Simulation summary

tetragonal FeIr4SnZn2 (space group P4/mmm)
functional: DFT (r2SCAN)
calculated band gap: 0.00 eV

monoclinic BaO5Zr2 (space group C2/m)
functional: r2SCAN + spin-orbit coupling
valence spin splitting: 0.00 meV
valence spin splitting coefficient α: 0.00 eV Å
conduction spin splitting: 0.00 meV
conduction spin splitting coefficient α: 0.00 eV Å

trigonal AlBrHgTe (space group P3m1)
functional: r2SCAN+rVV10
energy above hull: 84 meV/atom
cohesive energy: 2.69 eV/atom
density: 5.39 g/cm³
formation energy with spin-orbit coupling: -0.540 eV/atom

orthorhombic Ga3V12Zn (space group Pmmm)
functional: DFT (r2SCAN)
energy of formation: -0.17 eV/atom

RaFe2AmO5 (space group P4/nmm)
functional: r2SCAN+U
sizes of spin moments (with spin-orbit coupling, Am): 5.35 μB
net spin moment (with spin-orbit coupling): 1.00 μB per formula unit

rhombohedral Cu6Ni (space group R-3m)
functional: DFT (r2SCAN)
electrons per atom (filled shells, Ni 3d): 9.0
band centre from the Fermi level (filled shells, Ni 3d): -1.40 eV
electrons per atom (filled shells, Cu 3d): 9.8
band centre from the Fermi level (filled shells, Cu 3d): -2.97 eV

monoclinic Br6LiRb2Ti (space group C2/m)
functional: r2SCAN+U+rVV10
magnetisation: 0.039 T

orthorhombic HfNb3 (space group Cmcm)
functional: DFT (r2SCAN)
width of hyperbolic range: 0.00 eV
mean interband ε2 from 800 to 2500 nm: 59

tetragonal BiCu2F8Li (space group I422)
functional: r2SCAN+U
energy above hull: 31 meV/atom
density: 5.62 g/cm³
formation energy with spin-orbit coupling: -2.264 eV/atom

orthorhombic BaCeCuS2Se (space group Cmcm)
functional: r2SCAN+rVV10
energy of formation: -1.91 eV/atom

tetragonal Mo2NbTa (space group P4/mmm)
functional: DFT (r2SCAN)
mean Bader basin volume (Ta): 15.6 Å³
mean Bader basin volume (Nb): 15.0 Å³
mean Bader basin volume (Mo): 18.0 Å³

orthorhombic PdSrTl2 (space group Cmcm)
functional: DFT (r2SCAN)
elastic constant (C11): 62.8 GPa
elastic constant (C12): 48.8 GPa
elastic constant (C13): 56.7 GPa
elastic constant (C22): 58.2 GPa
elastic constant (C23): 31.4 GPa
elastic constant (C33): 67.1 GPa

monoclinic AlBaNbO5 (space group C2/c)
functional: DFT (r2SCAN)
hole mass (at 6° from the normal to the bc plane): 1.2 m_e
hole mass (along b): 4.5 m_e
hole mass (at 6° from c): 4.5 m_e

triclinic InK4O12Pu3 (space group P-1)
functional: r2SCAN+U
energy of formation: -2.47 eV/atom

tetragonal Cl2F4SeTl2 (space group I4/mmm)
functional: DFT (r2SCAN)
hole mass (in the ab plane): 5.4 m_e
hole mass (along c): 0.89 m_e

thiospinel CuFeRh4S8
functional: DFT (r2SCAN)
elastic constant (C11): 181 GPa
elastic constant (C12): 81.3 GPa
elastic constant (C44): 48.3 GPa